First-principles data

NaLi₂TeF (P4/mmm) | r2SCAN | mixing enthalpy with respect to Pm3̄m Na₃TeF and Pm3̄m Li₃TeF: 43.45 meV atom⁻¹